DFT (r2SCAN) run on quartz (SiO2) in P3_221, P_Si-v_O complex, charge -1, C1 symmetry finished: average distance between the defect P atom and 2 neighboring O atoms = 1.668 angstrom, total spin magnetic moment = 0 μB